{"formula": "Ni6Rh5Cu", "sg": "Cmmm", "xc": "r2SCAN", "product of resistivity and electron mean free path along the least favourable axis [×10⁻¹⁶ Ω m²]": 11.3, "charge-current spin polarization Pj [%]": 56}
{"formula": "Nb2IrSi2", "sg": "P4/mbm", "xc": "r2SCAN", "product of resistivity and electron mean free path along the least favourable axis [×10⁻¹⁶ Ω m²]": 16.3}
{"formula": "Li3Ba6I14", "sg": "P3", "xc": "r²SCAN+rVV10", "product of resistivity and electron mean free path along the least favourable axis [×10⁻¹⁶ Ω m²]": 717}
{"formula": "Tm2Rh3Ge5", "sg": "C2/c", "xc": "r2SCAN", "product of resistivity and electron mean free path along the least favourable axis [×10⁻¹⁶ Ω m²]": 35.1}
{"formula": "Y6WBi2", "sg": "P-62m", "xc": "r²SCAN+rVV10", "product of resistivity and electron mean free path along the least favourable axis [×10⁻¹⁶ Ω m²]": 42.5, "charge-current spin polarization Pj [%]": -10}
{"formula": "RhIr5B4", "sg": "C2/m", "xc": "r2SCAN", "product of resistivity and electron mean free path along the least favourable axis [×10⁻¹⁶ Ω m²]": 12.8}
{"formula": "Co5Ni2Rh", "sg": "Pmmn", "xc": "r2SCAN", "product of resistivity and electron mean free path along the least favourable axis [×10⁻¹⁶ Ω m²]": 13.2, "charge-current spin polarization Pj [%]": 59}
{"formula": "Ba3Rh2Au2", "sg": "C2/m", "xc": "r2SCAN", "product of resistivity and electron mean free path along the least favourable axis [×10⁻¹⁶ Ω m²]": 60.7}
{"formula": "Na4LiPa3S8", "sg": "R-3m", "xc": "r2SCAN", "product of resistivity and electron mean free path along the least favourable axis [×10⁻¹⁶ Ω m²]": 144, "charge-current spin polarization Pj [%]": 100}
{"formula": "DyAuGe", "sg": "P63mc", "xc": "r2SCAN", "product of resistivity and electron mean free path along the least favourable axis [×10⁻¹⁶ Ω m²]": 283}
{"formula": "Hf4C2TeS", "sg": "P-6m2", "xc": "r2SCAN", "product of resistivity and electron mean free path along the least favourable axis [×10⁻¹⁶ Ω m²]": 59.5}
{"formula": "Y3HfAl8", "sg": "R3m", "xc": "r2SCAN", "product of resistivity and electron mean free path along the least favourable axis [×10⁻¹⁶ Ω m²]": 34.2}
{"formula": "YSnTe3", "sg": "C2/m", "xc": "r²SCAN+rVV10", "product of resistivity and electron mean free path along the least favourable axis [×10⁻¹⁶ Ω m²]": 743}
{"formula": "NiV11O18", "sg": "P1", "xc": "r²SCAN+U", "product of resistivity and electron mean free path along the least favourable axis [×10⁻¹⁶ Ω m²]": 93.6, "charge-current spin polarization Pj [%]": 100}
{"formula": "Ba2RhIrGa6", "sg": "C2/m", "xc": "r2SCAN", "product of resistivity and electron mean free path along the least favourable axis [×10⁻¹⁶ Ω m²]": 49.5}
{"formula": "GaAl14Ge", "sg": "Amm2", "xc": "r2SCAN", "product of resistivity and electron mean free path along the least favourable axis [×10⁻¹⁶ Ω m²]": 7.47}
{"formula": "ThCu4Si3", "sg": "P4/mmm", "xc": "r2SCAN", "product of resistivity and electron mean free path along the least favourable axis [×10⁻¹⁶ Ω m²]": 27.1}
{"formula": "YBi3", "sg": "Pmm2", "xc": "r²SCAN+rVV10", "product of resistivity and electron mean free path along the least favourable axis [×10⁻¹⁶ Ω m²]": 165}
{"formula": "Y3Pd7Si4", "sg": "C2/m", "xc": "r2SCAN", "product of resistivity and electron mean free path along the least favourable axis [×10⁻¹⁶ Ω m²]": 35.5}
{"formula": "Sr2LaSb2", "sg": "P-3m1", "xc": "r²SCAN+rVV10", "product of resistivity and electron mean free path along the least favourable axis [×10⁻¹⁶ Ω m²]": 65.6, "charge-current spin polarization Pj [%]": 5}
{"formula": "TiMo", "sg": "Imma", "xc": "r2SCAN", "product of resistivity and electron mean free path along the least favourable axis [×10⁻¹⁶ Ω m²]": 11.6}
{"formula": "SrTiRh", "sg": "P4/nmm", "xc": "r2SCAN", "product of resistivity and electron mean free path along the least favourable axis [×10⁻¹⁶ Ω m²]": 59.3}
{"formula": "InGaSn5", "sg": "P4/mmm", "xc": "r2SCAN", "product of resistivity and electron mean free path along the least favourable axis [×10⁻¹⁶ Ω m²]": 11.0}
{"formula": "Y2ScZn", "sg": "P4mm", "xc": "r2SCAN", "product of resistivity and electron mean free path along the least favourable axis [×10⁻¹⁶ Ω m²]": 67.5}
{"formula": "CuFeS4", "sg": "P2/m", "xc": "r2SCAN", "product of resistivity and electron mean free path along the least favourable axis [×10⁻¹⁶ Ω m²]": 35.1, "charge-current spin polarization Pj [%]": -15}
{"formula": "Zr2TiNbN", "sg": "P4/mmm", "xc": "r2SCAN", "product of resistivity and electron mean free path along the least favourable axis [×10⁻¹⁶ Ω m²]": 13.0}
{"formula": "Ba3YTe4", "sg": "P2/c", "xc": "r²SCAN+rVV10", "product of resistivity and electron mean free path along the least favourable axis [×10⁻¹⁶ Ω m²]": 44.1}
{"formula": "Ta4NbGe3", "sg": "I4/mcm", "xc": "r2SCAN", "product of resistivity and electron mean free path along the least favourable axis [×10⁻¹⁶ Ω m²]": 30.3}
{"formula": "BaPd2PtAs2", "sg": "I4/mmm", "xc": "r2SCAN", "product of resistivity and electron mean free path along the least favourable axis [×10⁻¹⁶ Ω m²]": 24.2}
{"formula": "Hf2Au6Zn", "sg": "C2/m", "xc": "r2SCAN", "product of resistivity and electron mean free path along the least favourable axis [×10⁻¹⁶ Ω m²]": 27.0}
{"formula": "BaMg2Pd2Ga2", "sg": "R-3m", "xc": "r2SCAN", "product of resistivity and electron mean free path along the least favourable axis [×10⁻¹⁶ Ω m²]": 28.5, "charge-current spin polarization Pj [%]": -1}
{"formula": "Ag2GaAl4", "sg": "R-3m", "xc": "r2SCAN", "product of resistivity and electron mean free path along the least favourable axis [×10⁻¹⁶ Ω m²]": 11.2}